First-principles data

Q: What does GGA-PBE give for Y3Ag2 (P4/mbm) (remark: without LO-TO splitting)?
A: The top optical phonon is 139 cm⁻¹.

Q: What does PET-OMat-S (machine-learned potential) give for CuCo (P6̄m2, no. 187) (remark: without LO-TO splitting)?
A: The top optical phonon is 262 cm⁻¹.

Task: estimate the SevenNet-0 (machine-learned potential) result for TiCrN2 (P4/mmm) (remark: without LO-TO splitting).
Answer: top optical phonon 349 cm⁻¹

Q: What does EAM (force field) give for TaW3Mo (Fmm2) (remark: without LO-TO splitting)?
A: The top optical phonon is 239 cm⁻¹.

Q: What does GGA-PBEsol give for WHfC (P3m1, no. 156) (remark: without LO-TO splitting)?
A: The top optical phonon is 659 cm⁻¹.

Q: What does GGA-PBEsol give for TaMo2 (Cmcm) (remark: without LO-TO splitting)?
A: The top optical phonon is 250 cm⁻¹.

Task: estimate the GGA-PBE result for WGeSi (I4mm, no. 107) (remark: without LO-TO splitting).
Answer: top optical phonon 360 cm⁻¹

Task: estimate the SevenNet-0 (machine-learned potential) result for Pb₂Al₂La (P3̄m1, no. 164) (remark: without LO-TO splitting).
Answer: top optical phonon 223 cm⁻¹

Task: estimate the PET-OMAD-S (machine-learned potential) result for HgCd₄S₅ (I4̄m2, no. 119) (remark: without LO-TO splitting).
Answer: top optical phonon 285 cm⁻¹

Task: estimate the SevenNet-0 (machine-learned potential) result for AlInCu₂O₄ (C2/m, no. 12) (remark: without LO-TO splitting).
Answer: top optical phonon 671 cm⁻¹

Task: estimate the GGA-PBEsol result for Ti₄ZrN₅ (C2/m, no. 12) (remark: without LO-TO splitting).
Answer: top optical phonon 608 cm⁻¹

Q: What does PET-OMat-S (machine-learned potential) give for Ta2GeTe (Imm2) (remark: without LO-TO splitting)?
A: The top optical phonon is 242 cm⁻¹.